First-principles data

gas-phase ligand exchange between Ta(CH3)3Cl2 and Ga(CH3)3 to form Ta(CH3)4Cl and Ga(CH3)2Cl by PBE0-D3(BJ)//ωB97X-D3(BJ) (remark: not checked against measurements; a lower saddle may exist) => enthalpy change at 298 K from the separated reactants to the singlet activated complex of step 1 of 2 12.0 kJ mol⁻¹
the gas-phase ligand exchange Rh(EtCp)(CO)2 + AlH3 → RhH(CO)2 + AlH2(EtCp) by PBE0-D3(BJ)//ωB97X-D3(BJ) (remark: not checked against measurements) => enthalpy change at 298 K from the separated reactants to the singlet activated complex of step 1 of 2 5.6 kJ mol⁻¹
gas-phase silylation Rh(Me-amd)(CO)2 + Si2H6 → Rh(SiH3)(CO)2 + SiH3N(C(CH3)(NCH3))(CH3), Me-amd: N,N'-dimethylacetamidinate by ωB97M-V//ωB97X-D3(BJ) (remark: not checked against measurements) => enthalpy change at 298 K from the separated reactants to the singlet activated complex of step 1 of 2 40.5 kJ mol⁻¹
the gas-phase silylation Ni(dmap)2 + SiH2Cl2 → Ni(SiHCl2)(dmap) + Hdmap, Hdmap: 1-dimethylamino-2-propanol, dmap: 1-dimethylamino-2-propoxide by PW6B95-D3(BJ)//ωB97X-D3(BJ) (remark: not checked against measurements) => ΔH_TS (T = 298 K, triplet, step 2/2, rel. to separated reactants) 43.8 kJ mol⁻¹
gas-phase protolysis Pt(MeCp)(CH3)Cl2 + HCl → Pt(MeCp)Cl3 + CH4 by ωB97M-V//ωB97X-D3(BJ) (remark: this method missed its lab check on activation energies) => enthalpy change at 298 K from the separated reactants to the singlet activated complex of step 2 of 2 158.2 kJ mol⁻¹
gas-phase ligand exchange between SiH(OCH3)3 and SiH4 to form SiH2(OCH3)2 and SiH3OCH3 by CCSD(T)//ωB97X-D3(BJ) (remark: not checked against measurements; part of the path wasn't followed, so the barrier may be higher) => enthalpy of the singlet transition state relative to the separated reactants at 298 K 106.6 kJ mol⁻¹
gas-phase ligand exchange between IrCl(CO)3 and SiH2Cl2 to form IrH(CO)3 and SiHCl3 by ωB97M-V//ωB97X-D3(BJ) (remark: not checked against measurements) => enthalpy change at 298 K from the separated reactants to the singlet activated complex of step 2 of 2 22.6 kJ mol⁻¹
the gas-phase ligand exchange Ni(CH2CHCH2)Cp + SiF4 → NiCpF + SiF3CH2CHCH2 by ωB97M-V//ωB97X-D3(BJ) (remark: not checked against measurements; spin-contaminated) => enthalpy change at 298 K from the separated reactants to the singlet activated complex of step 2 of 2 107.6 kJ mol⁻¹
the gas-phase insertion MoH2(EtCp)2 + SiH2 → MoH(EtCp)2(SiH3) by PW6B95-D3(BJ)//ωB97X-D3(BJ) (remark: the same calculation in ωB97M-V missed its lab check on activation energies) => enthalpy change at 298 K from the separated reactants to the singlet activated complex of step 2 of 2 -105.5 kJ mol⁻¹
gas-phase ligand exchange Ru(C2H5)Cp(CO)2 + SiH2I2 → RuCpI(CO)2 + SiH2ICH2CH3 by PW6B95-D3(BJ)//ωB97X-D3(BJ) (remark: not checked against measurements; DFT didn't confirm the whole path; part of the path wasn't followed, so the barrier may be higher) => enthalpy of the singlet transition state relative to the separated reactants at 298 K 138.7 kJ mol⁻¹
gas-phase oxidative addition of GeH4 to RhCl3 to form RhH(GeH3)Cl3 by PW6B95-D3(BJ)//ωB97X-D3(BJ) (remark: the same calculation in ωB97M-V missed its lab check on activation energies; a ground state's spin is unsure; part of the path wasn't followed, so the barrier may be higher) => enthalpy of the singlet transition state relative to the separated reactants at 298 K -38.9 kJ mol⁻¹
reaction of W(NH2)3Cl3 with NH3 to form W(NH2)4Cl2 and HCl in the gas phase by PW6B95-D3(BJ)//ωB97X-D3(BJ) (remark: the same calculation in ωB97M-V missed its lab check on activation energies) => enthalpy change at 298 K from the separated reactants to the singlet activated complex of step 2 of 2 32.0 kJ mol⁻¹
gas-phase reaction Hf(CH3O)(MeCp)2(CH3) + HOSiH2OSiH2OH → Hf(OSiH2OSiH2OH)(CH3O)(MeCp)(CH3) + MeCpH, path: direct proton transfer from the second OH; second reactant: a molecular model of a pair of neighbouring silanols; surface modeled: silica; MeCpH: 1-methylcyclopentadiene by ωB97M-V//ωB97X-D3(BJ) (remark: not checked against measurements; part of the path wasn't followed, so the barrier may be higher) => enthalpy change at 298 K from the separated reactants to the singlet activated complex of step 1 of 2 30.1 kJ mol⁻¹
gas-phase ligand exchange between ReF6 and BCl3 to form ReClF5 and BCl2F by PW6B95-D3(BJ)//ωB97X-D3(BJ) (remark: not checked against measurements; strong spin-orbit coupling is left out) => doublet-path TS enthalpy at 298 K, elementary step 2 of 2, from separated reactants 47.7 kJ mol⁻¹
gas-phase ligand exchange between NbI5 and TiCl4 to form NbClI4 and TiCl3I by ωB97M-V//ωB97X-D3(BJ) (remark: not checked against measurements) => enthalpy change at 298 K from the separated reactants to the singlet activated complex of step 2 of 2 -6.5 kJ mol⁻¹
gas-phase ligand exchange between ReF6 and BH3 to form ReHF5 and BH2F by r2SCAN-D4//ωB97X-D3(BJ) (remark: not checked against measurements; strong spin-orbit coupling is left out) => doublet-path TS enthalpy at 298 K, elementary step 2 of 2, from separated reactants -32.6 kJ mol⁻¹
gas-phase silylation Ni(Me-amd)2 + Si2H6 → Ni(Me-amd)(SiH3) + SiH3N(C(CH3)(NCH3))(CH3), Me-amd: N,N'-dimethylacetamidinate by PW6B95-D3(BJ)//ωB97X-D3(BJ) (remark: not checked against measurements; spin-contaminated; a far lower saddle may exist) => enthalpy change at 298 K from the separated reactants to the singlet activated complex of step 2 of 2 24.5 kJ mol⁻¹
gas-phase reaction Hf(CH3)2Cp2 + HOSiH2OSiH2OH → Hf(OSiH2OSiH2OH)(CH3)2Cp + CpH, path: direct proton transfer from the second OH; second reactant: a molecular model of a pair of neighbouring silanols; surface modeled: silica by r2SCAN-D4//ωB97X-D3(BJ) (remark: not checked against measurements; part of the path wasn't followed, so the barrier may be higher) => enthalpy change at 298 K from the separated reactants to the singlet activated complex of step 2 of 2 23.0 kJ mol⁻¹
gas-phase ligand exchange Rh(EtCp)(chd) + AlCl3 → Rh(chd)Cl + Al(EtCp)Cl2, chd: 1,3-cyclohexadiene by ωB97M-V//ωB97X-D3(BJ) (remark: not checked against measurements) => enthalpy change at 298 K from the separated reactants to the singlet activated complex of step 1 of 2 -19.3 kJ mol⁻¹
gas-phase protolysis Ti(CH3)2Cp2 + HI → Ti(CH3)2CpI + CpH by PBE0-D3(BJ)//ωB97X-D3(BJ) (remark: the same calculation in ωB97M-V missed its lab check on activation energies) => enthalpy change at 298 K from the separated reactants to the singlet activated complex of step 2 of 2 104.9 kJ mol⁻¹
gas-phase ligand exchange between NbBr5 and BCl3 to form NbBr4Cl and BBrCl2 by ωB97M-V//ωB97X-D3(BJ) (remark: not checked against measurements) => enthalpy change at 298 K from the separated reactants to the singlet activated complex of step 2 of 2 12.3 kJ mol⁻¹
gas-phase ligand-transfer reaction leading from WCl6 + Al(N(CH3)2)3 to W(N(CH3)2)Cl5 + Al(N(CH3)2)2Cl by PBE0-D3(BJ)//ωB97X-D3(BJ) (ωB97X-V for some structures) (remark: not checked against measurements) => enthalpy change at 298 K from the separated reactants to the singlet activated complex of step 1 of 2 -9.6 kJ mol⁻¹
gas-phase ligand exchange between Al(CH3)2Cl and TiCl4 to form Al(CH3)Cl2 and Ti(CH3)Cl3 by PW6B95-D3(BJ)//ωB97X-D3(BJ) (remark: not checked against measurements; the saddle lies below the separated products; part of the path wasn't followed, so the barrier may be higher) => enthalpy of the singlet transition state relative to the separated reactants at 298 K -6.6 kJ mol⁻¹
gas-phase ligand exchange between MoO2Cl2 and In(CH3)3 to form MoO2(CH3)Cl and In(CH3)2Cl by ωB97M-V//ωB97X-D3(BJ) (remark: not checked against measurements; DFT didn't confirm the whole path; part of the path wasn't followed, so the barrier may be higher) => enthalpy of the singlet transition state relative to the separated reactants at 298 K -4.1 kJ mol⁻¹
gas-phase ligand exchange between W(CH3)6 and AlH3 to form WH(CH3)5 and AlH2(CH3) by r2SCAN-D4//ωB97X-D3(BJ) (ωB97X-V for some structures) (remark: not checked against measurements) => enthalpy change at 298 K from the separated reactants to the singlet activated complex of step 1 of 2 -21.4 kJ mol⁻¹
gas-phase ligand exchange between SnCl2 and BBr3 to form SnBrCl and BBr2Cl by ωB97M-V//ωB97X-D3(BJ) (remark: not checked against measurements) => enthalpy change at 298 K from the separated reactants to the singlet activated complex of step 2 of 2 -31.1 kJ mol⁻¹
gas-phase SiH2Cl2 addition to Ta((CH3)3CN)(N(CH3)2)3 forming Ta(SiH2ClNC(CH3)3)(N(CH3)2)3Cl by PBE0-D3(BJ)//ωB97X-D3(BJ) (remark: not checked against measurements) => enthalpy change at 298 K from the separated reactants to the singlet activated complex of step 2 of 2 -8.2 kJ mol⁻¹
the gas-phase ligand exchange WO(CH3)2F2 + Al(CH3)3 → WO(CH3)3F + Al(CH3)2F by PW6B95-D3(BJ)//ωB97X-D3(BJ) (remark: not checked against measurements) => enthalpy change at 298 K from the separated reactants to the singlet activated complex of step 2 of 2 -77.6 kJ mol⁻¹
gas-phase reaction Ti(N(CH3)2)4 + Si(NH2)4 → Ti(N(CH3)2)3(NH2) + Si(NH2)3(N(CH3)2), second reactant: a molecular model of an amino group; surface modeled: silicon nitride by PW6B95-D3(BJ)//ωB97X-D3(BJ) (remark: not checked against measurements; DFT didn't confirm the whole path; a lower saddle may exist) => enthalpy change at 298 K from the separated reactants to the singlet activated complex of step 2 of 2 34.3 kJ mol⁻¹
gas-phase ligand exchange between Mo(CH3)3F3 and Al(CH3)3 to form Mo(CH3)4F2 and Al(CH3)2F by PBE0-D3(BJ)//ωB97X-D3(BJ) (remark: not checked against measurements) => enthalpy change at 298 K from the separated reactants to the singlet activated complex of step 2 of 2 -72.9 kJ mol⁻¹
the gas-phase ligand exchange RhCl(CO)2 + GeH4 → RhH(CO)2 + GeH3Cl by r2SCAN-D4//ωB97X-D3(BJ) (remark: not checked against measurements) => enthalpy change at 298 K from the separated reactants to the singlet activated complex of step 2 of 2 -32.0 kJ mol⁻¹
gas-phase ligand exchange between B(CH2CH3)(CH3)2 and Zn(C2H5)2 to form B(CH2CH3)2(CH3) and Zn(C2H5)(CH3) by ωB97M-V//ωB97X-D3(BJ) (remark: not checked against measurements) => enthalpy change at 298 K from the separated reactants to the singlet activated complex of step 1 of 2 13.1 kJ mol⁻¹